RPBE//rev-vdW-DF2 run on elementary step CH3CH2OH* → CH3CHOH* + H* on EtCp-covered Mo(110) (2.3 EtCp nm⁻²), surface cell area 1.75 nm² finished: reverse activation barrier from the separately adsorbed products = 1.66 eV, energy of the transition state relative to the gas-phase reactant = 1.96 eV